Si hopping along Si²⁺-O-Si³⁺ at a Si(110)/SiO2 interface, model D (across 12: Si-O-Si 134°) by hybrid DFT (HSE06) -> migration barrier 1.33 eV